Calculated properties

According to hybrid DFT (HSE06), N on O's site in α-Al2O3 (R-3c) (charge +2, spin 1/2, about C1 symmetry, nucleus: O with 4 Al at 1.85 to 2.01 Å, 2.41 Å from the atom with the most spin) has a ¹⁷O hyperfine coupling (A_xx + A_yy + A_zz)/3 of -15.2 MHz, an anisotropic part b of the ¹⁷O hyperfine interaction (A∥ = a_iso + 2b) of -14.4 MHz, an e²qQ/h for ¹⁷O of 2.22 MHz, an EFG asymmetry parameter η of 0.12, a net unpaired spin inside the atomic Voronoi polyhedron of 0.080 electrons and a spin-up minus spin-down s occupation in the atom's PAW sphere of 0.002 electrons.

At the hybrid DFT (HSE06) level, Ru on Hf's site in monoclinic HfO2 (P21/c) (charge +2, spin 1, about C1 symmetry, nucleus: O with 1 Ru at 1.98 Å and 2 Hf at 2.11 Å, 1.98 Å from the atom with the most spin) shows a ¹⁷O hyperfine coupling (A_xx + A_yy + A_zz)/3 of -4.62 MHz, an anisotropic part b of the ¹⁷O hyperfine interaction (A∥ = a_iso + 2b) of -4.46 MHz, an e²qQ/h for ¹⁷O of -6.72 MHz, an EFG asymmetry parameter η of 0.26, a net unpaired spin inside the atomic Voronoi polyhedron of 0.042 electrons and a spin-up minus spin-down s occupation in the atom's PAW sphere of 0.001 electrons.

At the r2SCAN on HSE06 geometries level, the (V_O + V_O) complex in monoclinic HfZrO4 (Pc) (polar orthorhombic phase, Hf and Zr in alternate (001) planes, charge -1, spin 1/2, on the O site with 2 Hf and 2 Zr at a mean 2.19 Å and the O site with 2 Hf and 2 Zr at a mean 2.19 Å, about C1 symmetry, nucleus: O with 2 Hf at 2.04 to 2.13 Å and 1 Zr at 2.16 Å, 3.22 Å from the atom with the most spin) (remark: this charge is never the stable one; in a test radical the isotropic part was over 25% off the all-electron value) shows a ¹⁷O hyperfine coupling (A_xx + A_yy + A_zz)/3 of -8.79 MHz and an anisotropic part b of the ¹⁷O hyperfine interaction (A∥ = a_iso + 2b) of -1.97 MHz.

At the PBEsol on HSE06 geometries level, a vacancy of O next to a vacancy of O in alpha-quartz GeO2 (P3121) (charge -1, spin 1/2, about C2 symmetry, nucleus: O with 2 Ge at 1.72 to 1.80 Å, 3.78 Å from the atom with the most spin, mean of 2 alike) shows a ¹⁷O hyperfine coupling (A_xx + A_yy + A_zz)/3 of -47.1 MHz, an anisotropic part b of the ¹⁷O hyperfine interaction (A∥ = a_iso + 2b) of -5.90 MHz, an e²qQ/h for ¹⁷O of -7.14 MHz and a net unpaired spin inside the atomic Voronoi polyhedron of 0.042 electrons.

At the r2SCAN on HSE06 geometries level, Sb_Ga in monoclinic InGaZnO4 (P2/m) (Ga and Zn ordered in rows, charge +1, spin 1/2, about Cs symmetry, nucleus: O with 1 Ga at 1.91 Å, 2 Zn at 2.06 Å and 1 Sb at 2.15 Å, 2.15 Å from the atom with the most spin) (remark: this charge is never the stable one; in a test radical the isotropic part was over 25% off the all-electron value) shows a ¹⁷O hyperfine coupling (A_xx + A_yy + A_zz)/3 of -72.2 MHz and an anisotropic part b of the ¹⁷O hyperfine interaction (A∥ = a_iso + 2b) of -10.0 MHz.

According to PBEsol on HSE06 geometries, Sb on Zr's site in monoclinic ZrO2 (P21/c) (charge 0, spin 1/2, about C1 symmetry, nucleus: O with 1 Sb at 2.01 Å and 2 Zr at 2.07 to 2.17 Å, 2.01 Å from the atom with the most spin) (remark: this charge is never the stable one) has a ¹⁷O hyperfine coupling (A_xx + A_yy + A_zz)/3 of -39.6 MHz, an anisotropic part b of the ¹⁷O hyperfine interaction (A∥ = a_iso + 2b) of -11.8 MHz, an e²qQ/h for ¹⁷O of -3.63 MHz and a net unpaired spin inside the atomic Voronoi polyhedron of 0.073 electrons.

According to DD-PBE0 on HSE06 geometries, interstitial F next to interstitial H in alpha-quartz SiO2 (P3221) (charge +1, spin 1/2, about C1 symmetry, nucleus: O with 2 Si at 1.62 Å, 2.86 Å from the atom with the most spin) (remark: HSE06, which gave the structure, may spread the hole too far) has a ¹⁷O hyperfine coupling (A_xx + A_yy + A_zz)/3 of -4.17 MHz, an anisotropic part b of the ¹⁷O hyperfine interaction (A∥ = a_iso + 2b) of -2.13 MHz, an e²qQ/h for ¹⁷O of -5.50 MHz and a net unpaired spin inside the atomic Voronoi polyhedron of 0.010 electrons.

According to r2SCAN on HSE06 geometries, N_i in B4 ZnO (charge +1, spin 1, about Cs symmetry, nucleus: O with 1 N at 1.25 Å and 2 Zn at 2.11 to 2.13 Å, 1.25 Å from the atom with the most spin) (remark: in a test radical the isotropic part was over 25% off the all-electron value) has a ¹⁷O hyperfine coupling (A_xx + A_yy + A_zz)/3 of -40.5 MHz and an anisotropic part b of the ¹⁷O hyperfine interaction (A∥ = a_iso + 2b) of 26.1 MHz.

At the hybrid DFT (HSE06) level, the (N_i + O_i) complex in Si-I (charge 0, spin 1/2, about Cs symmetry, nucleus: O with 2 Si at 1.64 to 1.66 Å, part of the defect, 2.87 Å from the atom with the most spin) (remark: this charge is never the stable one) shows a ¹⁷O hyperfine coupling (A_xx + A_yy + A_zz)/3 of -13.6 MHz, an anisotropic part b of the ¹⁷O hyperfine interaction (A∥ = a_iso + 2b) of -0.30 MHz, an e²qQ/h for ¹⁷O of -4.98 MHz, an EFG asymmetry parameter η of 0.55, a net unpaired spin inside the atomic Voronoi polyhedron of 0.015 electrons and a spin-up minus spin-down s occupation in the atom's PAW sphere of 0.001 electrons.

At the PBEsol on HSE06 geometries level, N on O's site in bixbyite In2O3 (Ia-3) (charge +3, spin 1, about C1 symmetry, nucleus: O with 4 In at 2.15 to 2.25 Å, 2.86 Å from the atom with the most spin) shows a ¹⁷O hyperfine coupling (A_xx + A_yy + A_zz)/3 of -3.26 MHz, an anisotropic part b of the ¹⁷O hyperfine interaction (A∥ = a_iso + 2b) of -2.60 MHz, an e²qQ/h for ¹⁷O of -1.19 MHz and a net unpaired spin inside the atomic Voronoi polyhedron of 0.041 electrons.

According to DD-PBE0 on HSE06 geometries, Fe_Ti in rutile TiO2 (charge +2, spin 2, about Cs symmetry, nucleus: O with 1 Fe at 1.90 Å and 2 Ti at 2.21 to 2.23 Å, 1.9 Å from the atom with the most spin) has a ¹⁷O hyperfine coupling (A_xx + A_yy + A_zz)/3 of -11.2 MHz, an anisotropic part b of the ¹⁷O hyperfine interaction (A∥ = a_iso + 2b) of -28.3 MHz, an e²qQ/h for ¹⁷O of -9.57 MHz and a net unpaired spin inside the atomic Voronoi polyhedron of 0.734 electrons.